Simulation summary

We ran HSE06 on silicon-site boron adjacent to silicon-site magnesium in 4H-SiC [P63mc] (4H polytype, charge -1, spin 1, on the quasi-cubic site of Si and the quasi-cubic site of Si, about C1 symmetry, nucleus: Si with 4 C at 1.88 to 1.90 Å, 1.88 Å from the atom with the most spin) (remark: the ground state is unsure; the isotropic part lacks core polarization) and found that its isotropic ²⁹Si hyperfine coupling a is 17.0 MHz and its axial ²⁹Si hyperfine coupling b (A∥ = a + 2b) is -0.37 MHz.